compound & symmetry & case & method & remark & result \\
\hline
CeHg$_{2}$Bi & P4/mmm, tetragonal & - & r²SCAN & the magnetic order is undecided & largest site-resolved magnetic moment 1.04 μB; J$_{s}$ 0.00 T; absolute spin polarisation at the Fermi level 0.00 % \\
YHg & Pm$\bar{3}$m, cubic & - & r²SCAN & - & shear modulus G 31 GPa; elastic modulus 82 GPa \\
In$_{2}$(CN$_{2}$)$_{3}$ & R$\bar{3}$c, rhombohedral & - & Boltzmann equation in the hybrid HSE06 & - & ratio of coherences' conductivity κ$_{C}$ to total lattice thermal conductivity at 300 K (Boltzmann equation, HSE06) 10.24 %; ratio of largest to smallest principal lattice thermal conductivity at 300 K from the phonon Boltzmann equation at the HSE06 level 1.95; min. principal κ$_{L}$ (300 K, BTE, HSE06) 3.50 W/m-K; mean ratio of phonon linewidth to phonon frequency at 300 K from the Boltzmann equation with HSE06 force constants 2.51 %; average lattice thermal conductivity at 300 K from the Boltzmann transport equation (HSE06) 4.60 W/m-K; HSE06 mean lattice thermal conductivity κ$_{lat}$ at 300 K including boundary scattering in 20 nm grains 2.36 W/m-K \\
Ba$_{2}$Ta$_{2}$O$_{7}$ & Cmcm, orthorhombic & - & r2SCAN with the gap of HSE06, with independent particles & - & maximum principal long-wavelength index of refraction 2.08; single-oscillator energy E$_{0}$ 8.9 eV \\
Ba$_{3}$Ge$_{2}$N$_{2}$ & P2$_{1}$/m, monoclinic & - & Meep, on r2SCAN+rVV10 & - & extinction ratio of the wire grid at 365 nm 17.4 dB; optical transmission through the wire-grid polarizer (WGP) at 365 nm 69 % \\
BiCrO$_{4}$F & P2$_{1}$/c, monoclinic & - & r2SCAN+U & - & calculated density 5.77 g/cm3; E$_{compound}$ − E$_{competing}$ phases -13 meV per atom \\
Ba2ScIrO6 & Fm-3m & - & r²SCAN & - & V/N 14 A^3/atom \\
TaMn$_{2}$B$_{4}$ & Immm, orthorhombic & (001) surface & r²SCAN & - & E$_{vac}$ − E$_{F}$ 3.4 eV \\
Sc$_{2}$Ge$_{2}$O$_{7}$ & P$\bar{1}$, triclinic & - & r²SCAN & - & ω$_{max}$(Γ) without LO-TO splitting 899 cm^-1; frequency of the most intense Raman mode in the 120–400 cm⁻¹ range 214 cm^-1; dS/dΩ of the strongest Raman line within 120–400 cm⁻¹ 33.1 10⁻⁹ per cm and steradian; area of the dominant Raman band in the 120–400 cm⁻¹ window normalised to the whole-spectrum area 5 %; differential Raman cross-section per unit volume summed over all non-LO lines between 120 and 400 cm⁻¹ 321.2 10⁻⁹ per cm and steradian \\
NiRhSn$_{4}$ & P4/mmm, tetragonal & - & r²SCAN & - & calculated electronic band gap 0.0 eV \\
Na$_{2}$BaSi$_{2}$O$_{6}$ & P2$_{1}$, monoclinic & - & r²SCAN & - & LTC in the direction of easiest heat flow at 300 K from the phonon Boltzmann equation at the r2SCAN level 2.17 W/m-K \\
Ba2TaNb4O9 & P4/mmm & - & r²SCAN & - & V/N 13 A^3/atom \\